formula & symmetry & case & method & remark & result \\
\hline
β-Ga2O3 (C2/m) with Re on 4.17% of the Ga sites (1.6×10²¹ cm⁻³) & - & periodic array of neutral dopants, site beside 6 O, at the undoped r2SCAN lattice, site symmetry m, no spin-orbit coupling & HSE06 on r2SCAN geometries & not checked against measurements & magnetic moment per dopant atom 2 μB; on-site magnetic moment of rhenium 1.65 μB; spin magnetic moment on the atoms coordinating Re 0.11 μB \\
Mo$_{2}$C (molybdenum carbide) & Pbcn & interstitial antimony (Sb$_{\mathrm{i}}$) diffusion, setting with a shortest and b longest & optB86b-vdW on r2SCAN geometries & not checked against measurements & migration barrier E$_{m}$ (∥ [001]) 0.88 eV; migration energy for three-dimensional diffusion 2.24 eV; highest saddle-point energy along the Sb diffusion path relative to bulk Sb 8.12 eV \\
O vacancy with added H near the interface of amorphous Al$_{2}$O$_{3}$ on β-Ga$_{2}$O$_{3}$($\bar{2}$01) & - & depth 6.0 Å in β-Ga$_{2}$O$_{3}$ (from interface 1) & HISS & one site in one model; not checked against measurements & E$_{b}$(H) at constant q = +1 (vs. free H atom, E$_{b}$ > 0 means bound) 3.64 eV; binding energy (positive if bound) relative to a free H atom (Fermi level at the CBM of β-Ga2O3) 1.89 eV \\
4H-SiC & - & pair made of a chlorine dopant on a carbon site and a vanadium dopant on a silicon site, 4H polytype, charge +3, spin 1/2, on the quasi-cubic site of C and the quasi-cubic site of Si, about Cs symmetry, nucleus: C with 4 Si at 1.94 to 2.01 Å and 1 V at 2.22 Å, 2.22 Å from the atom with the most spin & PBEsol on HSE06 geometries & - & isotropic HFCC for ¹³C -4.91 MHz; ¹³C anisotropic hyperfine parameter b (A∥ = a + 2b) 2.76 MHz; Voronoi atomic spin population ρ 0.025 electrons \\
non-crystalline In-Zn oxide of metal composition In:Zn = 1:5 & - & O atom (bonded to 1 In and 3 Zn; 3.97 Å from the defect) at an O vacancy holding one H (charge -1; as H on metal; the missing O was bonded to 2 In and 1 Zn; nearest metals In at 1.7 Å, Zn at 1.8 Å, In at 2.6 Å, Zn at 2.8 Å and In at 3.0 Å) & r²SCAN & such values missed their lab check; a learned potential made the glass; it may ionize in a larger cell; metals trap two of the electrons, and in HSE06 such forms are almost never as stable as charge +1 & NQCC C_Q for ¹⁷O 2.48 MHz; EFG asymmetry parameter η 0.62 \\
bare ($\bar{1}$11)-oriented monoclinic ZrO$_{2}$ surface & - & ordered monolayer of the carboxylic acid C12H25NO2 (R-COOH → RCOO* + H*, R = 11-aminoundecyl, H* on a surface anion), areal density 4.51 nm⁻², 2-molecule supercell & rev-vdW-DF2 & this kind of calculation missed its lab check; such changes were mostly too negative & work function shift ΔΦ on coating (vacuum-level step, excluding band bending) -1.94 eV \\
a single In adatom at an A step (with a square microfacet) of Os(0001) & - & - & r2SCAN+rVV10 & this method missed its lab check on barriers & terrace migration energy for hopping, upper terrace 0.059 eV; hop barrier for an adatom attached at the step's foot, moving along the step 0.495 eV; excess energy of the hop-down transition state over the terrace-hop transition state 0.086 eV \\
gas-phase dissociative ionization e⁻ + ScH(iPr)2 → Sc(iPr)2 + H⁺ + 2 e⁻ & - & - & B2GP-PLYP-D3(BJ)//ωB97X-D3(BJ) & not checked against measurements & thermochemical threshold at 0 K 16.81 eV \\
thermal ALD of TiN on N/Ti-terminated TiN(100) from Ti(N(CH3)2)3Cp, then N2H4 & - & doses: 10 Pa for 2 s then 100 Pa for 10 s, with 5 s purges & a mean-field microkinetic model on RPBE//rev-vdW-DF2 (worse than guessing on published processes) & this model missed its lab check; the model lacks some of a nitride's states, so a lack of growth may be false; growth from the precursor alone may be false; the model has no sink for the precursor's carbon, so any that stays limits growth; no growth of TiN; that may be false, as this functional puts deposition too far uphill & net N deposition per ALD cycle at 100 °C 0.00 atoms/nm²; net Ti deposition per ALD cycle at 100 °C 0.00 atoms/nm²; net N deposition per ALD cycle at 200 °C 0.00 atoms/nm²; net Ti deposition per ALD cycle at 200 °C 0.00 atoms/nm²; net N deposition per ALD cycle at 300 °C 0.00 atoms/nm²; net Ti deposition per ALD cycle at 300 °C 0.00 atoms/nm² \\
ordered Mg$_{0.75}$Cd$_{0.25}$Te & P$\bar{4}$3m & ruthenium dopant on a cadmium site (RuCd), ordered phase of the alloy & r2SCAN+rVV10 & the spin is unsure & number of unpaired electrons per defect of charge +2 0.0; number of unpaired electrons per defect of charge +1 1; number of unpaired electrons per defect of charge 0 4; number of unpaired electrons per defect of charge -1 3; on-site magnetic moment of Ru in the +1 charge state, integrated over the PAW sphere 0.71 μB; on-site magnetic moment of Ru in the 0 charge state, integrated over the PAW sphere 2.85 μB \\
zinc-blende InP & - & platinum dopant on an indium site (PtIn), minimum-energy configuration at every charge state & HSE & the spin is unsure & CTL (0/-1) referenced to the valence band edge, cell volume changed hydrostatically by -1.5% 0.840 eV; CTL (0/-1) referenced to the valence band edge, cell volume changed hydrostatically by +1.5% 0.851 eV; defect level (0/-1) above E$_{v}$ with -2% biaxial strain in the (001) plane, in the energetically preferred orientation 0.680 eV; defect level (0/-1) above E$_{v}$ with +2% biaxial strain in the (001) plane, in the energetically preferred orientation 0.651 eV; Fermi level above E$_{V}$ at which the stable charge state changes between 0 and -1, for the lowest-energy defect orientation at -1% strain under uniaxial stress along [110] 0.779 eV; Fermi level above E$_{V}$ at which the stable charge state changes between 0 and -1, for the lowest-energy defect orientation at +1% strain under uniaxial stress along [110] 0.764 eV \\
a-InGaZnO (In:Ga:Zn = 1:4:1) & - & In atom (neighbours O at 2.01, 2.05, 2.09, 2.18 and 2.37 Å; nearest metal Ga at 3.20 Å; 2.63 Å from the defect) at interstitial H (charge +1; as a hydroxyl; nearest metals Ga at 2.4 Å, Zn at 2.5 Å, In at 2.6 Å, In at 2.8 Å and Zn at 3.4 Å) & r²SCAN & not checked against measurements; a learned potential made the glass; without the cell's charged background, about 0.2 eV higher per unit of positive charge; with the core hole its sign may differ & initial-state contribution to the In 1s binding energy shift from the average over In atoms in the defect-free film 0.13 eV; defect-induced initial-state shift in the In 1s binding energy of the same atom 0.57 eV \\
regular Ge-Ge bond with added H near the GeO$_{2}$/Ge(001) interface (model 2) & - & 0.0 Å on the germanium side of interface no. 1 & r²SCAN & one site in one model; one charge is only metastable; the same calculation in HSE06 missed its lab check & thermodynamic transition level ε(0/-1) relative to the Ge valence band maximum -0.04 eV \\
ScAl & Pm-3m & antisite disorder, long-range order parameter 0.00, where 1 is ordered and 0 random, begun with parallel moments, atoms at rest, averaged over directions, two spin channels in parallel & LDA + Kubo-Greenwood on PBEsol geometries & not checked against measurements; spin mixing could raise it; the lattice partly rebuilt itself on relaxing; a cell changed shape, which a film might not allow; relaxed without spin & residual resistivity ρ$_{0}$ 169 micro-ohm cm \\
TiSi & Pnma & Cr on Si's site & r²SCAN & - & partial charge on chromium from Bader analysis -0.67 e; μ(Cr) 0 μB; Ω$_{rel}$ 2.0 Å3; minimum Cr-Si distance 2.42 Å; minimum Cr-Ti distance 2.44 Å \\
H loss from adsorbed CH$_{3}$CCH to give CH$_{3}$CC* and H* on the Al/Ni termination of NiAl(110) after preadsorption of 5.3 Al(CH$_{3}$)/nm² & - & A = 0.94 nm² & harmonic transition-state theory on RPBE//rev-vdW-DF2 & the layer rearranges into a higher form than its reference, and a lower one may exist; any barrier to entering the layer is left out & base-10 logarithm of the reaction probability per incident gas molecule at 300 °C, if not blocked by the layer -12.8 \\
oxygen vacancy with F added, close to the interface between Al$_{2}$O$_{3}$ and 4H-SiC(0001) & - & d = 0.8 Å into a-Al$_{2}$O$_{3}$ from interface 1, 4H-SiC(0001) Si face / a-Al$_{2}$O$_{3}$ & HISS & one site in one model; one charge is only metastable; the glass itself may hold the carrier; includes a wider rearrangement of the stack; the same calculation in HSE06 missed its lab check & trap energy E$_{T}$ − E$_{V}$ for the +1/0 transition, with E$_{V}$ of 4H-SiC 3.99 eV \\
bare p(2×2) reconstruction of Ge(100), dimers buckled & - & reaction Sn(NMe2)4 → Sn(NMe2)3* + NMe2* (dissociative adsorption), surface supercell of 1.28 nm² & r2SCAN+rVV10 & - & bond distance of the new Sn-Ge bond in the product state 2.62 Å; bond distance of the new N-Ge bond in the product state 1.87 Å \\
zinc-blende CdTe & F$\bar{4}$3m & copper interstitial (Cu$_{\mathrm{i}}$), at the global minimum of its migration energy profile & HSE & a rival form or path lies close; not checked against measurements & lowest eigenvalue of the elastic dipole tensor in charge state +1, with the Fermi level at the VBM (positive for lattice expansion) 2.8 eV; middle of the three eigenvalues of the elastic dipole P, charge state q = +1, Fermi level pinned at the VBM, P > 0 for expansion 2.8 eV; highest principal component of the elastic dipole tensor, P$_{max}$ (charge state +1, Fermi level at the valence band maximum, positive for expansion of the host) 4.6 eV \\
the reactant complex of the gas-phase protolysis Ti(CH3)Cl3 + N2H4 → Ti(NH2NH)Cl3 + CH4 & - & singlet & PBE0-D3(BJ)//ωB97X-D3(BJ) & not checked against measurements & enthalpy relative to the separated reactants at 298 K -73.0 kJ/mol \\
freestanding (111)-oriented HfO$_{2}$ thin film 10 cation layers thick, cut from the ferroelectric orthorhombic Pca2_1 phase & - & P$_{s}$ along c, 1 × (OH⁻ on the + face, H⁺ on the − face) adsorbed per cell of area 45 Å² & r2SCAN+rVV10 & not checked against measurements & average M–OH distance for OH bridging 2 metal centers on the P− side 2.19 Å; average QTAIM charge of OH with 2 cation neighbors at the surface with negative polarization charge -0.70 e \\
aniline adsorbed on bare tetragonal SrTiO3(001), SrO-ended & - & molecularly adsorbed at 0.83 per nm² & HSE06-D3//r2SCAN+rVV10 & the real surface's reconstruction is left out & ΔE$_{ads}$ (negative means binding) -1.18 eV \\
the second transition state in the aqueous cleavage of the Ge-Se bond of GeH2(OH)-SeGeH3 (a cluster model of GeSe) by HF & - & 3 further explicit waters, etchant at 1 mol/L, associative path; at this point: Ge-Se breaks & B3LYP-D4/C-PCM & - & d(Ge–Se) for the bond to the leaving group 3.674 Å; unsigned wavenumber of the imaginary mode 41 1/cm \\
a-La$_{2}$Si$_{2}$O$_{7}$ & - & reaction Si-O + H2 → Si-H + H-O of one molecule with one Si-O bond, on average for 3 bonds taken as representative & rev-vdW-DF2 on r2SCAN+rVV10 geometries & the same calculation in r2SCAN+rVV10 missed its lab check on reaction energies; a learned potential made the glass; the search is unsure in glasses with a metal; at some sites the attacked bond doesn't fully break & product-state energy with the free molecule plus empty glass as the zero of energy (negative = more stable) 1.53 eV \\